First-principles data

[r2SCAN ΔSCF on r2SCAN+rVV10 geometries] Cl–Si(100)(2×1) with one Si–Cl bond per dimer atom, surface Si atom (bonded to Cl and 2 Si, and to O of the adsorbate; 1.9 Å below the adsorbate-free surface's top heavy atom) beside reacted EtCOOH (inserted into a surface Si-Si bond), adsorbed at an areal density of 0.85/nm² (remark: other products may be lower): core-level Si 2p3/2 binding energy (from the vacuum level of the adsorbate-free surface, calibrated to one measured line) = 106.43 eV, core-level Si 2p3/2 binding-energy shift (relative to the substrate's own line) = 1.51 eV, initial-state part of the Si 2p3/2 shift (relative to the substrate's own line) = 0.94 eV, final-state (screening) part of the Si 2p3/2 shift (relative to the substrate's own line) = 0.57 eV